tetragonal SrMg2Cd2 (I4/mmm) by MS-PBEl → ΔHf -0.24 eV/atom
tetragonal Ru3Ni2Cu (P4mm), on the lattice of Co3Ni2Cu by vdW-DF-C09 → DOS near EF (about ±0.2 eV) 1.021 states/eV per atom